First-principles data

MoO₂Br₂(a) → MoO₂Br(a) + Br(a) on the Mo(110) surface with a preadsorbed boron density of 23.2 atoms/nm², slab area 1.12 × 10⁻¹⁴ cm² per cell by optB88-vdW//rev-vdW-DF2 (remark: the same calculation in rev-vdW-DF2 missed its lab check on clean surfaces' barriers; it binds differently on the clean surface) -> transition-state energy relative to that on the clean surface, both referenced to the gas phase 4.77 eV
the reaction Ru(Me-amd)2(CO)2* + H* → Ru(Me-amd)(CO)2* + HMe-amd* on Ru(0001) precovered with 5.0 H per nm², 1.59 nm² cell, HMe-amd: N,N'-dimethylacetamidine, Me-amd: N,N'-dimethylacetamidinate by RPBE//rev-vdW-DF2 (remark: the saddle has no imaginary mode on a rigid slab; the search may have missed a lower arrangement of the layer; the clean surface's value is doubtful; the barrier may be too low, as DFT didn't follow the whole path; DFT didn't follow the whole path; the clean surface's cell may differ in width) -> transition-state energy relative to that on the clean surface, both referenced to the gas phase 0.00 eV